DFT results

Within HSE06, interstitial O in α-Al2O3 (R-3c) (in its lowest form at each charge) (remark: it may have changed its form; not checked against measurements) is found to have a thermodynamic transition level ε(0/-2) relative to the valence band maximum under -2% biaxial strain in the (001) plane of 4.405 eV.